First-principles data

Compound & Space group & Case & Method & Remark & Result & expt. \\
\hline
W2MoTiSi5 & Cm & - & LAK & doubtful: the average over energy may be far from the value at the Fermi level itself, and can even change the other way & density of states within about 0.2 eV of the Fermi energy 0.106 states/eV per atom & - \\
Ag₂LaLi & P4/mmm & -1.6% uniaxial strain along [110] & LDA (VWN) & - & density of states within about 0.2 eV of the Fermi energy 0.651 states/eV per atom; average electron speed at the Fermi level 5.171 10⁵ m/s & - \\
Cr₂MoN₄W & Pmm2 & - & DFT (PBE) & - & density of states within about 0.2 eV of the Fermi energy 0.551 states/eV per atom; spin polarisation near the Fermi level 31.86 %; maximum local spin moment 1.477 μ_B & - \\
ilmenite (FeO₃Ti) & - & - & vdW-DF-C09 & - & density of states within about 0.2 eV of the Fermi energy 0.451 states/eV per atom; spin polarisation near the Fermi level -100 %; maximum local spin moment 3.591 μ_B & ordered moment 4 μB (for Fe, approximate, neutron diffraction) \\
As₃Bi₂Br₃Sb₂ & Cm & -3.6% uniaxial strain along [010], other dimensions held & DFT-LDA & - & density of states within about 0.2 eV of the Fermi energy 0.280 states/eV per atom & - \\
TaW3 & Pm-3n & - & DFT (r2SCAN) & - & density of states within about 0.2 eV of the Fermi energy 0.664 states/eV per atom & - \\
CGeSiSn & Pmm2 & - & DFT (PBE) & - & density of states within about 0.2 eV of the Fermi energy 0.287 states/eV per atom; average electron speed at the Fermi level 8.115 10⁵ m/s & - \\
Hf₂N₃Zr₂ & R3m & - & AM05 & - & density of states within about 0.2 eV of the Fermi energy 0.641 states/eV per atom & - \\
ordered Ta₀.₅Nb₀.₅Co₂ & F4̄3m & +2% uniaxial strain along [001] & DFT (PBE) & - & density of states within about 0.2 eV of the Fermi energy 1.533 states/eV per atom; spin polarisation near the Fermi level -12.65 %; maximum local spin moment 0.274 μ_B; E(ε) − E(0) 3.867 meV/atom; uniaxial stress (+ tensile, − compressive) 4.931 GPa & - \\
Ir₂La & Fd3̄m & -4.5% biaxial strain in the (001) plane, other dimensions held & DFT (PBE) & doubtful & density of states within about 0.2 eV of the Fermi energy 0.493 states/eV per atom & - \\
MnWC2 & Amm2 & - & PW91 & - & density of states within about 0.2 eV of the Fermi energy 0.442 states/eV per atom; average electron speed at the Fermi level 3.892 10⁵ m/s & - \\
GeN₂Zr & P6̄m2 & - & DFT (PBE) & doubtful & density of states within about 0.2 eV of the Fermi energy 0.235 states/eV per atom & - \\
TaReS2Se2 & P-6m2 & - & PBE+D3(BJ) & - & density of states within about 0.2 eV of the Fermi energy 0.755 states/eV per atom & - \\
CoRuSi₂ & P4/mmm & at 6 GPa & DFT-LDA & - & density of states within about 0.2 eV of the Fermi energy 0.447 states/eV per atom & - \\
AgLu & Pm3̄m & - & DFT (PBE) & - & density of states within about 0.2 eV of the Fermi energy 0.551 states/eV per atom; average electron speed at the Fermi level 6.173 10⁵ m/s; polycrystalline shear modulus in the Voigt-Reuss-Hill approximation 31.34 GPa; Hill-averaged Young's modulus 82.36 GPa; C11 103.6 GPa; C12 58.86 GPa & - \\
AgIr & P6̄m2 & on the lattice of CoAg & DFT (r2SCAN) & - & density of states within about 0.2 eV of the Fermi energy 1.141 states/eV per atom; average electron speed at the Fermi level 3.298 10⁵ m/s & - \\